Simulation summary

| compound | space group | case | functional | remark | result | experiment |
|---|---|---|---|---|---|---|
| Ga4NAs2Bi | I-42m, tetragonal | - | PET-OMat-S (machine-learned potential) | - | G_VRH 39.30 GPa; E_Hill 98.33 GPa; elastic stiffness c11 106.9 GPa; elastic stiffness c12 44.33 GPa; elastic stiffness c13 48.92 GPa; elastic stiffness c33 94.75 GPa | - |
| AlGaHgTeSe3 | P1, triclinic | - | PET-OMAD-S+D3(BJ) (machine-learned potential) | - | atomic volume 26 Å3/atom | - |
| hexagonal TiB2 | - | (10-10) plane strained biaxially by +2.4% | HSE | - | near-Fermi-level density of states (DOS, window half-width ≈ 0.2 eV) 0.106 states/eV per atom; total energy per atom referenced to zero strain 19.45 meV per atom; average in-plane stress (σ_xx + σ_yy)/2 (tensile > 0) 14.79 GPa | - |
| bcc K | - | (001) biaxial strain, ε_∥ = +2%, ε_⊥ = 0 | optPBE-vdW | - | near-Fermi-level density of states (DOS, window half-width ≈ 0.2 eV) 0.756 states/eV per atom; mean magnitude of the group velocity on the Fermi surface 8.229 10⁵ m/s; direction-averaged Drude plasma frequency 4.160 eV; ab-plane unscreened plasma frequency 4.163 eV; Drude plasma energy ħω_p along the c axis 4.153 eV; directionally averaged resistivity–mean free path product 22.41 10⁻¹⁶ Ω m² | unstrained K (Im-3m): plasma energy = 3.9 eV, plasma energy = 3.94 eV (from optical plasma edge, core polarisation neglected) |
| B2 NiMn | Pm-3m | +0.8% uniaxial strain along [110] | r2SCAN-L | - | near-Fermi-level density of states (DOS, window half-width ≈ 0.2 eV) 0.661 states/eV per atom; mean magnitude of the group velocity on the Fermi surface 3.479 10⁵ m/s; spin polarization near the Fermi level -55.19 %; largest local magnetic moment (spin contribution) 3.697 μ_B; total energy per atom referenced to zero strain 0.620 meV per atom; uniaxial stress (+ tensile, − compressive) -0.341 GPa | - |
| In2ZnCu3Hf3Mg3 | Imm2, orthorhombic | - | r²SCAN | - | formation energy from the elements -0.1 eV atom⁻¹ | - |
| Ir2YB2C | I4/mmm, tetragonal | - | HSE12 | - | near-Fermi-level density of states (DOS, window half-width ≈ 0.2 eV) 0.249 states/eV per atom | - |
| PtSnHfSeS5 | P1, triclinic | - | BEEF-vdW | - | formation energy from the elements -0.7 eV atom⁻¹ | - |
| Mo3TiS2Se6 | P3m1, trigonal | (0001) plane strained biaxially by -4.5% | vdW-DF3-opt1 | - | near-Fermi-level density of states (DOS, window half-width ≈ 0.4 eV) 0.248 states/eV per atom | - |
| KScTi2O6 | Imm2 | - | r²SCAN | - | atomic volume 11 Å3/atom | - |
| TiPtS4 | P-3m1 | - | optB88-vdW | - | atomic volume 20 Å3/atom | - |
| CoIn4 | Pm-3m | - | SCAN | doubtful: it includes the strain energy of another functional's geometry | formation energy from the elements 0.1 eV atom⁻¹ | - |
| Al5Cu | P2/m, monoclinic | - | EAM (force field) | - | wavenumber of the lowest-lying optical phonon at the Brillouin zone centre (negative if imaginary) 98.01 cm^-1 | - |
| HgCd6Se3Te4 | R3m, rhombohedral | - | HSE | - | computed electronic band gap 0.7 eV | - |
| SrZn2AlGe | I4mm | - | LDA | - | near-Fermi-level density of states (DOS, window half-width ≈ 0.2 eV) 0.213 states/eV per atom | - |
| LuScTi4Co6 | I4/mmm | at 7.5 GPa | r²SCAN | - | near-Fermi-level density of states (DOS, window half-width ≈ 0.4 eV) 0.445 states/eV per atom; spin polarization near the Fermi level 62.82 %; largest local magnetic moment (spin contribution) 1.236 μ_B | - |
| CdCu | Pnma, orthorhombic | keeping the PdCd lattice | HSE | without LO-TO splitting | highest-frequency Γ mode without LO–TO splitting 150 cm^-1 | - |
| RhRbTe2 | R-3m, rhombohedral | - | GGA-PBEsol | - | Debye characteristic temperature from elastic data 208.8 K | - |
| MgPb3Se2Te2 | R3m, rhombohedral | (10-10) plane strained biaxially by +1% | r²SCAN | - | total energy per atom referenced to zero strain 1.297 meV per atom; average in-plane stress (σ_xx + σ_yy)/2 (tensile > 0) 0.681 GPa | - |
| SnIn2Cl2Br2 | C2/m, monoclinic | - | HSE | - | computed min. direct gap 2.310 eV | - |
| Cd4BeMgSe2Te4 | C2, monoclinic | - | optB88-vdW | doubtful: it includes the strain energy of another functional's geometry | formation energy from the elements -0.6 eV atom⁻¹ | - |
| AuCuPt2 | I4/mmm, tetragonal | - | PET-OMAD-S (machine-learned potential) | - | elastic stiffness c44 58.16 GPa; isotropic Poisson ratio (VRH) 0.399 | - |
| Al2SeS | Pmn21, orthorhombic | - | SCAN+rVV10 | - | computed electronic band gap 2.0 eV | - |
| Ir4ErSr | F-43m, cubic | - | HSE | - | computed electronic band gap 0.0 eV | - |
| ZnCs2I3Cl | Immm, orthorhombic | - | LDA | - | computed electronic band gap 1.6 eV | - |
| Zr2GaC | R-3m | - | r²SCAN | - | electron-phonon resistivity at 300 K 23 μΩ-cm | - |
| Al4AgZnAu4Sr2 | C2/m, monoclinic | pressurized to 1 GPa | HSE | - | atomic volume 21 Å3/atom | - |
| LaSbO4 | I41/a, tetragonal | - | GGA-PBEsol | without LO-TO splitting | highest-frequency Γ mode without LO–TO splitting 708 cm^-1 | - |
| PtSnZr2S8 | P3m1, trigonal | - | rVV10 | - | bulk elastic modulus 42 GPa | - |
| ZnLiPt | I4mm, tetragonal | - | r²SCAN | - | atomic volume 13 Å3/atom | - |
| Ru4Nb5Hf3 | I4/mmm, tetragonal | -2% [001] uniaxial strain | HSE | - | atomic volume 17 Å3/atom | - |
| Al3C | R-3m | - | AM05 | - | near-Fermi-level density of states (DOS, window half-width ≈ 0.2 eV) 0.238 states/eV per atom; mean magnitude of the group velocity on the Fermi surface 8.870 10⁵ m/s; direction-averaged Drude plasma frequency 6.736 eV; ab-plane unscreened plasma frequency 7.300 eV; Drude plasma energy ħω_p along the c axis 5.435 eV; directionally averaged resistivity–mean free path product 11.32 10⁻¹⁶ Ω m² | - |